hydroxylated monoclinic HfO2(-111), with 2.3 terminal OH and 2.3 bridging OH per nm², S atom (bonded to 2 C, and to Hf of the surface) of intact adsorbed thiophene, coverage 0.76 per nm² by r2SCAN ΔSCF on r2SCAN+rVV10 geometries (remark: its lab check passed, but had no case like this) → S 2p3/2 XPS binding energy referred to the vacuum level of the surface before adsorption and calibrated to a single measured peak 169.40 eV
bare CoSi₂(111) slab whose topmost trilayer is Si–Co–Si, S atom (in F3S; bonded to 3 F, and to Co of the surface) of reacted SF6 (split into F3S (on Co) and 3 × F (on Si)), coverage 0.91 per nm² by r2SCAN ΔSCF on r2SCAN+rVV10 geometries (remark: its lab check passed, but had no case like this; other products may be lower) → S 2p3/2 BE (vs. E_F, one-point calibration to experiment) 167.51 eV
clean α-Al₂O₃(0001) slab, S atom (bonded to 2 C) of intact adsorbed thiophene, coverage 0.73 per nm² by r2SCAN ΔSCF on r2SCAN+rVV10 geometries (remark: its lab check passed, but had no case like this) → S 2p3/2 XPS binding energy referred to the vacuum level of the surface before adsorption and calibrated to a single measured peak 169.96 eV
bare RuAl(110), S atom (bonded to 2 Ru and Al of the surface) of reacted H2S (split into S (on Al and Ru) and 2 × H (on Ru)), coverage 1.00 per nm² by RPBE ΔSCF on r2SCAN+rVV10 geometries (remark: its lab check passed, but had no case like this; other products may be lower) → S 2p3/2 BE (vs. E_F, one-point calibration to experiment) 161.21 eV
zinc-blende ZnS(110), with one H2S for each top Zn, a third of them split into SH and H, surface S atom (bonded to 4 Zn; 3.8 Å below the surface's top heavy atom) by r2SCAN ΔSCF on r2SCAN+rVV10 geometries (remark: its lab check passed, but had no case like this; the surface is metastable, as it has a lower form) → S 2p3/2 binding energy (referenced to the vacuum level, calibrated to one measured line) 166.49 eV, S 2p3/2 BE shift from the substrate signal 0.12 eV, initial-state contribution to the S 2p3/2 core-level shift relative to the substrate peak 0.05 eV, S 2p3/2 final-state shift vs. the substrate line 0.07 eV